DFT results

We ran HSE06+D3 on S₂Se₄Sn₂Zr (space group C2/m) and found that its cell length a is 14.39 Å, its b is 3.742 Å, its c lattice constant is 8.912 Å, its crystal density is 5.102 g/cc, its average nearest-neighbor distance ⟨dNN⟩ is 2.628 Å and its conventional unit cell angle β is 106.1 °.
When OPb₂Ti₆ (space group P-3m1) is calculated with r2SCAN+rVV10, the density of states N(E) averaged over approximately EF ± 0.2 eV is 0.856 states/eV per atom.
We ran MS0 on the (100) facet of Ag₃Sn (space group I4/mmm) (4.2 Å thick) (remark: doubtful: the k-mesh, or the interpolation on it, may be too coarse) and found that its density of states N(E) averaged over approximately EF ± 0.2 eV is 0.470 states/eV per atom.
We ran MACE-MPA-0 (machine-learned potential) on a neutral O vacancy (site 3 of 4) in NaNpCO5 (space group Pmn21) (32-atom cell, from the pure elements) and found that its E_form is 4.70 eV.
When a neutral Ir vacancy in SrLaIr (space group P3m1) (27-atom cell, from the pure elements) is calculated with r2SCAN+SOC (remark: doubtful: it includes the strain energy of another functional's geometry), the E_form is 0.67 eV.
We ran rVV10 on Bi₂GaSbTe₆ (space group Pm) and found that its theoretical VBM–CBM gap is 0.00 eV.
We ran r2SCAN on Ag substituting for Mg in MgB4 (space group Pnma) (1 in 8) and found that its substitution energy E_sub is 2.39 eV.
When As substituting for N (site 6 of 7) in Hf2Ti2Cr3N7 (space group R3m) (4.76% As) is calculated with PBEsol (remark: doubtful: the cells may be in different spin or electronic states, so their differences needn't come from the stated change), the DOS spin polarization near EF is -15.50 % and the net μ_spin per cell is 11.72 Bohr magnetons.
When a (110)-oriented film of Ca₄Pd₅Zr (approx. thickness: 10 Å, orientation: {110} (parent cubic basis)) is calculated with PBEsol, the electron work function is 3.17 eV.
When K4NaAt5 (space group R-3m) is calculated with HSE06, the cell length a is 5.077 Å, the c lattice constant is 62.66 Å, the crystal density is 4.379 g/cc, the average nearest-neighbor distance ⟨dNN⟩ is 3.578 Å and the shortest nearest-neighbor distance is 3.432 Å.
We ran PBEsol on a bromine-on-oxygen substitution (BrO) in C₂La₂N₄O (space group C2/c) (1 in every 6 substituted) (remark: doubtful: the cell isn't fully relaxed) and found that its substitution energy E_sub is 5.37 eV.
We ran r2SCAN on BiCoNb₃ (space group P2₁/m) and found that its average volume per atom is 18.6 A^3/atom.
When the (010) facet of Hg₃S₂Se (space group Cc) (6.3 Å thick) is calculated with HISS, the theoretical minimum direct band gap is 1.935 eV.
We ran PBEsol on the (001) facet of CZnZr₂ (space group Cmcm) (9.1 Å thick) and found that its density of states N(E) averaged over approximately EF ± 0.2 eV is 0.663 states/eV per atom.
We ran r2SCAN on the (010) surface of Sr4Ag (space group Fdd2) (7.5 Å film) and found that its electron work function is 2.56 eV.
We ran HSE06 on the (100) facet of CTiV (space group I-4m2) (6.2 Å thick) and found that its theoretical VBM–CBM gap is 0.00 eV.
We ran rev-vdW-DF2 on an isolated sheet of CoIS (space group C2/m) (2-layer) and found that its ionization potential is 5.09 eV.
We ran HSE06 on CsLuTe2 (space group R-3m) and found that its theoretical VBM–CBM gap is 2.04 eV.
We ran r2SCAN on the (311) facet of α-tin (space group Fd-3m) (film thickness: 7.9 Å, termination: H) and found that its ionization potential is 5.01 eV.
When a gold-on-zinc substitution (AuZn) in LaSiZn (space group P-6m2) (1 in every 8 substituted) is calculated with LDA, the density of states N(E) averaged over approximately EF ± 0.4 eV is 0.667 states/eV per atom.
When Sb substituting for Se (5-fold site) in La4MnOSe6 (space group P63mc) (1 in 12) is calculated with PBEsol+DMFT, the maximum long-time d-shell magnetic moment in the paramagnetic phase is 4.724 Bohr magnetons and the maximum instantaneous local moment of a d shell is 4.755 Bohr magnetons.
When the (10-10) facet of NV₂Zn (space group P6₃/mmc) (9.9 Å thick) is calculated with BEEF-vdW (remark: doubtful: it includes the strain energy of another functional's geometry), the E_surf is 2.40 J/m2.
When neutral helium in an interstitial position (Heᵢ) in InY₄Zn₃ (space group R-3m) (supercell size: 32 atoms, reference: pure elements) is calculated with r2SCAN+SOC (remark: doubtful: it includes the strain energy of another functional's geometry), the E_form is 1.98 eV.
When BeCu₃S₄ (space group P-43m) is calculated with GAM, the average volume per atom is 17.6 A^3/atom.